Computed values

[MACE-MPA-0 (machine-learned potential)] FeCoPt₂Pd₂Ni₂ (#47), 1 + 1 superlattice: formation energy = -0.08 eV atom⁻¹
[DFT (PBE)] ScTaAlAs (Pm): formation energy = -0.45 eV atom⁻¹
[rVV10] ordered Si₀.₇₅Sn₀.₂₅ (#156) (remark: doubtful: it includes the strain energy of another functional's geometry): formation energy = 0.17 eV atom⁻¹
[DFT (PBEsol)] PbCdSeTe (#160): formation energy = -0.39 eV atom⁻¹
[DFT (PBEsol)] TiNbRe₂ (#12): formation energy = -0.27 eV atom⁻¹
[DFT (PBE)] Au₂AlPbO₄ (#187), 2 + 2 superlattice: formation energy = -1.01 eV atom⁻¹
[DFT (PBE)] CsSnClIBr (P4/mmm), 1 + 1 superlattice: formation energy = -1.27 eV atom⁻¹
[DFT (PBEsol)] Li2VS2 (Fmm2): formation energy = -0.91 eV atom⁻¹
[DFT (PBEsol)] AuCu₂ (#164): formation energy = 0.06 eV atom⁻¹
[PET-OMAD-S (machine-learned potential)] ordered HgTe₀.₂₅S₀.₂₅Se₀.₅ (#156), 2 + 2 superlattice: formation energy = -0.16 eV atom⁻¹
[PET-OMat-S (machine-learned potential)] CoNiGe₄ (#123): formation energy = -0.16 eV atom⁻¹
[DFT (PBE)] RuSi₂ (#225) (remark: doubtful: it includes the strain energy of another functional's geometry): formation energy = -0.21 eV atom⁻¹; vs experiment: RuSi2 (phase not stated): formation enthalpy -16 kcal/mol, or -0.231 eV/atom (298 K)
[DFT (PBEsol)] Sc₂ZrAs₂Se₂ (#47): formation energy = -1.28 eV atom⁻¹
[SevenNet-l3i5 (machine-learned potential)] PtNiGe2 (Pmn21): formation energy = -0.42 eV atom⁻¹
[DFT (PBEsol)] AgAuPdSn (#31): formation energy = -0.24 eV atom⁻¹
[DFT (PBE)] Sc₂AlBP₄ (#6): formation energy = -0.58 eV atom⁻¹